Calculated properties

When a V_O defect in the vicinity of the interface between Al₂O₃ and the As-terminated (001) surface of GaAs (2.5 Å into the amorphous Al2O3 from interface 1, the upper As-terminated (001) face of GaAs against Al2O3, at a site bonded to 3 Al, Fermi level at the VBM of GaAs, against O2 molecules) is calculated with r2SCAN meta-GGA (remark: one site in one model; not checked against measurements), the E^f (q = +1) is 7.51 eV and the E^f (q = 0) is 6.70 eV.
When an O atom (bonded to 2 In and 2 Zn; to 2 In and 1 Zn without the defect; 3.29 Å from the defect) at an O vacancy with one H 2.5 Å away (charge -1; as H on metal; the missing O was bonded to 3 In; the metals nearest to the vacant site are In at 1.9 Å, In at 2.2 Å, In at 2.4 Å, In at 2.5 Å and Ga at 3.6 Å) in amorphous In-Ga-Zn oxide (In:Ga:Zn = 5:1:6) is calculated with r2SCAN meta-GGA (remark: such values missed their lab check; a learned potential made the glass; it may ionize in a larger cell; metals trap two of the electrons, and in HSE06 such forms are almost never as stable as charge +1; includes a lasting rearrangement of the glass), the oxygen-17 quadrupolar coupling C_Q is 3.97 MHz and the EFG tensor asymmetry is 0.16.
When BH₃* on Ir(111) bearing 2.5 pre-adsorbed N,N′-dimethylacetamidinate (Me-amd) ligands per nm² (1.61 nm² cell, Me-amd: N,N'-dimethylacetamidinate) is calculated with r2SCAN+rVV10//rev-vdW-DF2 (remark: the same calculation in rev-vdW-DF2 missed its lab check on clean surfaces), the chemisorption or physisorption energy (negative if bound) is -2.99 eV.
When phosphorus in an interstitial position in ordered GeSe₀.₂₅S₀.₇₅ (P1̄) (atomically ordered alloy) is calculated with DD-RSH-CAM, the shortest P–S separation, defect charge +3 is 2.10 Å, the shortest P–S separation, defect charge +1 is 2.08 Å, the shortest P–S separation, defect charge 0 is 2.04 Å and the shortest P–S separation, defect charge -1 is 2.04 Å.
When Hf/Pd(111) (single adatom) is calculated with transition-state theory on r2SCAN+rVV10 with PBEsol's prefactor (remark: this method missed its lab check on barriers; the slab's magnetism may be an artefact), the single-path hopping rate in the most favorable direction at 25 °C is 3.8e+10 s⁻¹ and the single-path hopping rate in the most favorable direction at 100 °C is 8.6e+10 s⁻¹.
When the complex formed by substitutional yttrium on the aluminum site and a native oxygen interstitial in alpha-Al₂O₃ (charge +1, spin 1/2, about C1 symmetry, nucleus: Al with 6 O at 1.77 to 1.96 Å, 1.79 Å from the atom with the most spin) is calculated with PBEsol on HSE06 geometries, the aluminum-27 nuclear quadrupole coupling eQV_zz/h is -10.1 MHz and the local spin population from Voronoi analysis is -0.002 electrons.
We ran HSE06 ΔSCF on r2SCAN geometries on the complex formed by substitutional gallium on the hafnium site and substitutional tungsten on the hafnium site in ordered Hf₀.₅Zr₀.₅O₂ (Pc) (polar orthorhombic phase, Hf and Zr in alternate (001) planes, charge +1, atom: O with 1 Ga at 2.07 Å, 1 W at 2.18 Å and 2 Zr at 2.18 to 2.39 Å, 2.1 Å from the defect) (remark: such values missed their lab check) and found that its O 1s core-level shift relative to the same site in the perfect crystal is 0.06 eV and its O 1s XPS chemical shift vs. the mean of all oxygen sites in the defect-free crystal is 0.29 eV.
We ran DFT (PBEsol) on La diffusion along the Σ11 (113)[1-10] symmetric tilt grain boundary in fcc Rh (remark: the same calculation in r2SCAN missed its lab check) and found that its La_Rh–V_Rh pair migration barrier along [11̄0] is 3.18 eV and its La_Rh–V_Rh pair migration barrier along [332̄] is 3.68 eV.
We ran r2SCAN ΔSCF on r2SCAN+rVV10 geometries on an N atom (in C3H8N; bonded to 2 C, and to Ti of the surface) of the adsorbed product of the step Zr(NEtMe)4 → Zr(NEtMe)3* + NEtMe* on bare TiN (100) substrate (adsorbed at a surface density of 0.86 × 10¹⁴ per cm²) (remark: its lab check passed, but had no case like this; the product may have lower forms; the hole is probably overscreened in this small cell) and found that its N 1s BE (vs. EF, one-point calibration to experiment) is 397.92 eV, its N 1s chemical shift referenced to the substrate's own N 1s line is 0.71 eV and its final-state term of ΔEB(N 1s) relative to the substrate peak is 0.98 eV.
When the elementary step Co(CH₂CHCH₂)(CO)₃* → Co(CO)₃* + CH₂CHCH₂* on CoSi(100) (Co/Si termination) precovered with 2.6 N(CH₃)₂ per nm² (slab cell with a surface area of 1.56 nm²) is calculated with harmonic transition-state theory on optB88-vdW//rev-vdW-DF2 (remark: the same calculation in rev-vdW-DF2 missed its lab check on clean surfaces' barriers; the path may rise further; only an estimate, as no saddle converged; may be too fast, as any rise to the separated fragments isn't counted; further bonds break past the saddle), the log10 γ (reaction probability per gas-phase collision with the surface, no blocking by the layer, 300 °C) is 0.0.
When a Zn atom (bonded to 5 O; to 4 O without the defect; 2.58 Å from the defect) at an O vacancy holding two H (charge +2; as one H on metal and a hydroxyl; the missing O was bonded to 3 Ga; nearest metals Ga at 1.8 Å, Ga at 1.8 Å, Ga at 2.5 Å, Ga at 3.3 Å and Ga at 3.4 Å) in amorphous Ga-Zn oxide (Ga:Zn = 5:1) is calculated with LAK on r2SCAN geometries (remark: such values missed their lab check; a learned potential made the glass), the zinc-67 quadrupolar coupling C_Q is -28.4 MHz.
When Ga substituting for As near the interface of Al₂O₃ with the cation-terminated In₀.₅Ga₀.₅As(001) surface (0.7 Å into the In0.5Ga0.5As from interface 2, the lower cation-terminated (001) face of In0.5Ga0.5As against Al2O3, at a site bonded to 2 Ga + 2 In, Fermi level at the VBM of In0.5Ga0.5As, against α-Ga and grey As) is calculated with HSE06 hybrid DFT (remark: one site in one model; includes a wider rearrangement of the stack; not converged with the cell's size; a hybrid's energy for a metal is a doubtful reference; not checked against measurements), the E^f (q = 0) is 1.34 eV.
We ran PBEsol on HSE06 geometries on the complex formed by substitutional aluminum on the hafnium site and substitutional tantalum on the hafnium site in ferroelectric orthorhombic HfO₂ (charge +1, spin 1/2, about C1 symmetry, nucleus: Ta with 7 O at 1.93 to 2.26 Å, part of the defect, 4.19 Å from the atom with the most spin) (remark: the electron may be partly the host's own) and found that its local spin population from Voronoi analysis is 0.000 electrons.
We ran r2SCAN meta-GGA on the complex formed by a gallium vacancy and hydrogen in an interstitial position in β-Ga₂O₃ (C2/m) (Ga site surrounded by 4 O atoms averaging 1.84 Å away, m_tot(q = 0) = 2 μB, m_tot(q = -1) = 1 μB, q = 0 not in its ground-state configuration) (remark: one charge is never the lowest (negative U); the spin is unsure; from an extrapolated curve; such values missed their lab check) and found that its Franck–Condon energy EFC in final charge state 0, from the ground-state geometry of initial charge state -1 is 0.67 eV and its HR factor, q = 0, starting at the q = -1 geometry is 17.
We ran HSE06 hybrid DFT on an O-vacancy center plus extra H in the near-interface region of the HfO₂/Ge(001) structure (depth 0.4 Å into a-HfO₂ above interface 1, the upper Ge(001) face) (remark: one site in one model; the passivant doesn't stay bonded at the defect; includes a wider rearrangement of the stack; not checked against measurements) and found that its H passivation (binding) energy vs. interstitial H at 1.4 Å depth in amorphous HfO₂, EF − EV = Eg/2 in Ge, positive if bound is 0.13 eV and its binding energy of H referenced to interstitial H (1.4 Å into the amorphous HfO₂), Fermi energy at the CBM of Ge, positive = bound is 0.13 eV.
We ran rev-vdW-DF2 with HSE06 band edges on substitutional lead on the magnesium site in ordered Mg₀.₅Zn₀.₅O (Pmc2₁) (chemically ordered alloy, elemental reservoirs (Δμi = 0 for all species)) (remark: not checked against measurements) and found that its midgap formation energy is 4.46 eV and its q minimizing the formation energy E_f(q) at EF = Eg/2 above the VBM is 1 e.
When near-interfacial V_O in an amorphous HfO₂/SiO₂ bilayer, both layers amorphous (at a depth of 2.0 Å in amorphous HfO₂ from interface 1) is calculated with HISS (remark: one site in one model; the glass itself may hold the carrier; the same calculation in HSE06 missed its lab check), the ε(-1/-2) − E_VBM, a-HfO₂ is 5.54 eV.
When substitutional boron on the antimony site in BiSbTe₃ (P2/m) (atomically ordered alloy) is calculated with DD-RSH-CAM (remark: a further charge may be stable; this method missed its lab check), the stable dopant charge state q (the only one) is 0.00 e.
When a B atom (bonded to 3 F, and to O of the surface) of intact adsorbed BF3 on clean anatase TiO₂(101) (adsorbed at a surface density of 0.86 × 10¹⁴ per cm²) is calculated with r2SCAN on r2SCAN+rVV10 geometries, the initial-state Bader charge of B (no core hole) is 2.46 e, the Bader charge of B with the core hole (hole charge included) is 2.31 e and the Bader electrons gained by the adsorbate upon core-hole creation (overestimates the charge transfer) is 0.45.
When Zn-substituted Pbca ZrO₂ (antipolar orthorhombic), Zn/(all cations) = 3.12%, compensating O vacancy site fraction = 1.56% (in-plane lattice fixed to the polar phase's (001) plane at +2% biaxial strain, most stable orientation of this phase, one Zr₃₁ZnO₆₃ special quasirandom structure) is calculated with HSE06 on r2SCAN+rVV10 geometries (remark: not checked against measurements), the theoretical VBM–CBM gap (counting any defect levels) is 5.13 eV.
When an O atom (bonded to 3 In and 1 Zn; 3.81 Å from the defect) at an O vacancy (charge 0; the missing O was bonded to 1 Ga and 3 Zn; nearest metals Zn at 1.5 Å, Ga at 1.6 Å, Zn at 2.0 Å, Zn at 2.7 Å and Zn at 3.5 Å) in a-InGaZnO (In:Ga:Zn = 1:3:6) is calculated with HSE06 on r2SCAN geometries (remark: such values missed their lab check; a learned potential made the glass), the oxygen-17 quadrupolar coupling C_Q is 5.15 MHz.
We ran PBEsol on rescaled r2SCAN geometries on cleavage through a sheet of Cl on N sites in the (10-10) plane of TaN (P6̄m2) (WC prototype, Cl coverage 2.95 nm⁻², i.e. 1 Cl per 4 primitive in-plane cells, charge-neutral supercell, cut through an interplanar gap of 1.70 Å, one face N-terminated and the other Ta-terminated) (remark: not checked against measurements; may be of another magnetic state) and found that its change in unrelaxed cleavage energy per Cl atom with respect to the pristine crystal is -4.71 eV, its rigid-block cohesive strength estimated at the separation of maximum traction in r2SCAN is 50.5 GPa and its relative change in maximum cleavage stress with respect to the pristine crystal, estimated at the separation where the r²SCAN traction peaks is -19.7 %.
When Al(C₂H₅)₃* ⟶ Al(C₂H₅)₂* + C₂H₅* on Al/Co-terminated CoAl(110) with a prior C₂H₅ areal density of 4.4 per nm² (slab cell with a surface area of 0.91 nm²) is calculated with RPBE//rev-vdW-DF2 (remark: an adsorbed state may be short-lived; it may split as it lands; the layer rearranges into a higher form than its reference, and a lower one may exist; getting through the layer probably has a higher barrier; the reactant is unbound in this method, so this means little), the forward barrier Ea,fwd, referenced to the adsorbed reactant is 1.89 eV.
When a single Ir adatom at a B step (with a triangular microfacet) of fcc Co(111) is calculated with RPBE (remark: the adatom is metastable, as it's lower once it enters or rearranges the surface), the minimum Co distance at the step's foot is 2.48 Å, the Bader charge at the step's foot is -0.55 e and the magnitude of the Hirshfeld spin moment at the step's foot is 1.25 μB.
We ran DFT (PBEsol) on Zn diffusion along the coincidence interface of Cu(111) with Al-terminated α-Al2O3(0001) (matched at 13:4 surface cells, rotated by 13.9°, Al2O3 strained by -4.2% and -4.2%) (remark: the same calculation in r2SCAN missed its lab check; an idealized interface; metastable, as the host can rebuild around the defect; the cell's two interfaces act on each other across the thin layer) and found that its substitutional zinc–copper vacancy pair energy relative to the most stable zinc state there is 0.12 eV and its excess energy of interstitial or interstitialcy Zn over the most favorable Zn state there is 0.67 eV.
We ran r2SCAN+rVV10 on the band of the bend of OH bonded to Al and Si (one mode per cell) at the reacting site before the step Al-O-H* + HfCl4 → Al-O-HfCl3* + HCl (earlier: AlMe3 monomer binds at O-H and loses Me as CH4, then H2O replaces the grafted group's Me with OH, releasing CH4 (twice)) on α-cristobalite SiO2(101) with 4.9 single silanols per nm² (1.6 nm² cell) (remark: such values missed their lab check in r2SCAN+rVV10) and found that its harmonic vibrational wavenumber ν̃ is 1146 1/cm.
When F-43m InSb containing 9.0×10²⁰ cm⁻³ of Bi_Sb defects (6.25% of Sb sites) (without spin-orbit coupling, r2SCAN+rVV10 cell size and shape kept as before doping, periodically spaced neutral dopants) is calculated with LAK on r2SCAN geometries (remark: not checked against measurements), the valence-band shift ΔEv relative to the undoped crystal, aligned at the host cores is 0.035 eV, the fraction of spectral weight preserved at the valence band edge is 99 %, the Bi character of the VBM is 5.3 %, the shift of the conduction band minimum on doping, referenced to the host atomic cores is -0.060 eV, the unfolded weight at the conduction band edge Ec is 99 % and the projection of the CBM state onto Bi is 3.0 %.
When the second intermediate in the aqueous cleavage of the Ge-O bond of Ge(OH)3-OSiH3 (a cluster model of SiGe's oxide) by acid hydrolysis with H3O⁺ (6 further explicit waters, etchant at 1 mol/L, associative path; at this point: adduct) is calculated with ωB97M-V/SMD//B3LYP-D4, the Ge–O(leaving group) Wiberg bond index is 0.40, the partial charge on the central Ge from IAO population analysis is 1.75 e and the IAO charge on the leaving O is -0.84 e.
When an N atom (bonded to 1 Si at 1.89 Å and 3 Ga at 1.95 to 1.98 Å; bonded to the added Si; 1.6 Å into the GaN from the interface at the Ga face (0001) of GaN) at a Ga dangling bond (backed by three N) with Si in place of the Ga (charge 0; 0.7 Å into the GaN from the interface at the Ga face (0001) of GaN) in a stack of Al₂SiO₅/GaN(0001) interface is calculated with r2SCAN ΔSCF on HSE06 geometries (remark: atoms' shifts narrowly missed their lab check; one small model of the interface), the ΔBE (N 1s, same atom, with defect minus without) is 0.22 eV.
We ran r2SCAN-D4/SMD//B3LYP-D4 with no outer waters and a literature proton hydration energy on the aqueous half-reaction [NiCl(H2O)5]²⁺ + e⁻ ⇌ [NiCl(H2O)5]⁺ (remark: the same calculation in ωB97M-V/SMD missed its lab check; the method's mean absolute error on like measurements is 0.26 V; spin-contaminated) and found that its standard electrode potential relative to the standard hydrogen electrode (SHE) is 2.43 V.
We ran binary-encounter-Bethe (BEB) theory on Hartree-Fock orbitals with an ωB97M-V threshold on gaseous BH(tBu)2 (name: bis(tert-butyl)borane) (remark: not checked against measurements) and found that its total ionization cross section at an incident electron energy of 70 eV is 23.4 Å², its total ionization cross section at an incident electron energy of 100 eV is 22.8 Å², its total ionization cross section at an incident electron energy of 200 eV is 18.0 Å², its total ionization cross section at an incident electron energy of 500 eV is 10.5 Å² and its total ionization cross section at an incident electron energy of 1000 eV is 6.34 Å².
When the complex formed by substitutional magnesium on the indium site and substitutional silicon on the indium site in c-In₂O₃ (charge +1, spin 1/2, on the In site with 6 O at a mean 2.18 Å and the In site with 6 O at a mean 2.19 Å, about C1 symmetry, nucleus: Si with 4 O at 1.66 to 1.70 Å, part of the defect, 2.81 Å from the atom with the most spin) is calculated with DD-PBE0 on HSE06 geometries (remark: a lower, rearranged state exists; the isotropic part lacks core polarization), the ²⁹Si Fermi contact term is 3.24 MHz and the ²⁹Si anisotropic HFCC A_aniso (A∥ = A_iso + 2A_aniso) is -0.41 MHz.